Q: What does PBEsol give for Li5MgSi2 (P-4m2, no. 115)?
A: The density is 1.59 g/cm³ and the states at Fermi level is 0.26 per eV per atom.

Task: estimate the r2SCAN, from the Fermi surface result for FeIr3 (P4/mmm, no. 123).
Answer: mean plasma frequency 5.43 eV

Q: What does PBEsol give for Ca3Cu5Si5Y6 (P-6m2, no. 187)?
A: The volume is 23.4 Å³ per atom.

Q: What does r2SCAN give for Hg2Sb4O5Br4 (C2/c)?
A: The calculated Kane energy of the transition across the least direct gap is 0.02 eV.

Q: What does r2SCAN+rVV10 give for Br6Hg2Sn (C2/m, no. 12)?
A: The static dielectric constant is 43.3.

Q: What does r2SCAN give for Bi2ClI5 (Cm, no. 8)?
A: The electronic permittivity by r2SCAN is 6.12.

Q: What does HSE06 give for Cl3GaH6N2 (C2/m, no. 12)?
A: The calculated band gap is 4.84 eV.

Q: What does r2SCAN+rVV10 give for BF5K2 (C2/m, no. 12) (spin-unpolarized)?
A: The volume is 15.7 Å³ per atom.